DFT results

Task: estimate the r2SCAN result for LiSi2N3 in Cmc2_1.
Answer: shear modulus μ 132 GPa and elastic modulus (E) 314 GPa

Q: What does HSE06 give for potassium magnesium arsenide (KMgAs) in P4/nmm?
A: The computed smallest valence-to-conduction band separation at the same k-point is 1.98 eV.